Fe2SiGe (P4/mmm) by rMS-RPBEl (remark: doubtful) -> D(E) averaged from about 0.4 eV below to about 0.4 eV above E_F 0.296 states/eV per atom
Zr₃NbAl₁₂ (#99), Zn incorporated on the Al sublattice (site 2 of 8), site fraction 1/24 by r2SCAN -> D(E) averaged from about 0.4 eV below to about 0.4 eV above E_F 0.273 states/eV per atom
HfTi₂SnS₈ (#12) by r²SCAN+rVV10 -> D(E) averaged from about 0.4 eV below to about 0.4 eV above E_F 0.122 states/eV per atom
MgLaCu₂Si₂ (#12), Au incorporated on the Cu sublattice, site fraction 1/8 by SOGGA11 -> D(E) averaged from about 0.4 eV below to about 0.4 eV above E_F 0.366 states/eV per atom
La₈As₃PSe₄ (#166), S incorporated on the Se sublattice (site 1 of 2), site fraction 1/8 by r2SCAN -> D(E) averaged from about 0.4 eV below to about 0.4 eV above E_F 0.425 states/eV per atom
SrIrGe₃ (#107), neutral Sr vacancy defect, simulation box of 25 atoms by PBEsol -> D(E) averaged from about 0.4 eV below to about 0.4 eV above E_F 0.448 states/eV per atom
Zr₃Ta₂WC₆ (#1), Si incorporated on the C sublattice (next to 2 Ta, 1 W and 3 Zr), site fraction 1/18 by r2SCAN -> D(E) averaged from about 0.4 eV below to about 0.4 eV above E_F 0.281 states/eV per atom
Zr3Pt2PdZn3 (P31m) by HSE06 -> D(E) averaged from about 0.4 eV below to about 0.4 eV above E_F 0.506 states/eV per atom